Simulation summary

- AuK₅O₂Te [P4/mmm]: r2SCANh computed largest eigenvalue gap in the neighborhood of the Fermi level 2.225 eV, computed energy gap between occupied and unoccupied states 2.225 eV
- Ga2Al3N4P [I-4m2], As substituting for N (next to 4 Al), 1 in 20: HSE06 hybrid DFT computed largest eigenvalue gap in the neighborhood of the Fermi level 0.657 eV, computed energy gap between occupied and unoccupied states 0.657 eV